Co₈CuIrAl₁₀ [P2/m]
functional: r²SCAN
density ρ: 7.104 g/cm³
average distance from each atom to its closest neighbor: 2.436 Å
lattice parameter a: 6.976 Å
b-axis lattice constant: 4.045 Å
lattice parameter c: 8.596 Å
β angle of the conventional unit cell: 106.1 degrees

Nb2Mo2O9N [Imma], far pair
functional: r²SCAN
N(E) within ~0.4 eV of E_F: 0.174 states/eV per atom
defect pairing energy (negative when pairing is favourable): -0.136 eV

CrAl₃ [P6₃/mmc]
functional: PBEsol
total magnetic moment per atom: 0.56 μ_B/atom

(0 1 0) La₆BiSe₅ surface [C2/m], 19.5 Å film
functional: r²SCAN
electron work function: 2.18 eV

Mg₂RuPt₉ [P4/mmm], neutral V_Mg center, 24-atom cell, from the pure elements
functional: r²SCAN
energy of formation: 3.23 eV

CsVCl₆ [F4̄3m]
functional: SevenNet-l3i5 (machine-learned potential)
compression modulus: 5 GPa

CoSbS₃ [C2/m], nanosheet, 2 layers
functional: r²SCAN+rVV10
cleavage energy: 0.36 J/m2

(1 0 0) ordered Cd₀.₄Zn₀.₆S surface [C2], 4.4 Å film
functional: r²SCAN
EA: 4.65 eV

Mg₄Rh₂PtAu [R3̄m]
functional: MACE-MPA-0 (machine-learned potential)
V/N: 15.8 Å³/atom

Sc₂MnS₄ [I4₁/amd]
functional: PBEsol+DMFT
remark: not the ground state
largest long-lived d-shell local moment in the paramagnetic state: 4.700 μ_B
largest instantaneous d-electron local moment: 4.732 μ_B

HfRhSn [P6̄2c], neutral Oᵢ center, 36-atom cell
functional: SCAN
N(E) within ~0.4 eV of E_F: 0.287 states/eV per atom

(1 1 0) Fe₂Ir surface [C2/m], 7.9 Å film
functional: PBEsol
total magnetic moment per atom: 1.72 μ_B/atom

ordered Sn₀.₅Ge₀.₅Se [P2₁/m], nanosheet, 2 layers
functional: TM
ionisation energy: 4.67 eV

Sc₂BiSe [R3̄m], Ti_Sc center, 1 in 14
functional: r²SCAN
N(E) within ~0.4 eV of E_F: 0.491 states/eV per atom

(112̄0) ordered Cd₀.₂Zn₀.₈Se₀.₂Te₀.₈ surface [R3m], 4.3 Å film
functional: HSE06
average distance from each atom to its closest neighbor: 2.545 Å
z_max − z_min of the slab's atomic positions: 3.049 Å
min. internuclear distance: 2.388 Å

ordered Ga₀.₈Al₀.₂P₀.₆As₀.₄ [R3m], Cd_Ga center (site 1 of 4), 1 in 16
functional: r²SCAN+D4
substitution energy: 1.51 eV